Simulation summary

With ωB97X-D3(BJ), we obtain for the pre-reactive complex of the gas-phase protonolysis reaction Sn(N(CH3)2)4 + N2H4 -> Sn(N(CH3)2)3(NH2NH) + HN(CH3)2 (2S+1 = 1) a Sn-N distance (bond that the reaction breaks) of 2.04 Å, a Sn-N Mayer bond order (bond that the reaction breaks) of 0.79, a H-N distance (bond that the reaction breaks) of 1.02 Å, a H-N Mayer bond order (bond that the reaction breaks) of 0.98, a Sn-N distance (bond that the reaction forms) of 2.62 Å and a Sn-N Mayer bond order (bond that the reaction forms) of 0.32.